Calculated properties

* TiSiO4 (Cmmm, #65), (100) facet, 9.4 Å film: DFT-LDA surface energy 1.22 J/m²
* zinc-blende CuCl (F-43m), (110) surface, 3.8 Å film: DFT (PBE) surface energy 0.03 J/m²